Calculated properties

crystal & space group & functional & difference between the lowest direct and fundamental band gaps (E_dir − Eg) in DD-r2SCANH [eV] \\
\hline
Sr2(SeO3)(SeO4) & P-1, no. 2 & DD-r2SCANH with spin-orbit coupling & 0.20 \\
ordered LaGa0.5Al0.5O3 & P2_1/c, no. 14 & DD-r2SCANH with spin-orbit coupling & 0.00 \\